SrMn2Sb2 (I4/mmm), at 0.5 GPa by MS-PBEl => largest single-site spin moment (m_max) 4.013 Bohr magnetons
Y2C3N6 (C2/m) by HSE06 (remark: without LO-TO splitting) => maximum zone-center phonon frequency (no LO-TO splitting) 2127 cm^-1